| Crystal | Space group | Method | Mean interatomic distance between platinum and its 3 nearest neighbouring atoms [Å] | Mean interatomic distance between palladium and its 3 nearest neighbouring atoms [Å] |
|---|---|---|---|---|
| Sr4PdPt3As4 | C2 | r2SCAN | 2.487 | 2.513 |